Within DFT (LDA), a B20 NiSi(001) slab (film thickness 8.9 Å) is found to have a work function of 4.88 eV. Experimentally, NiSi (Pnma) has a work function of 4.84 eV.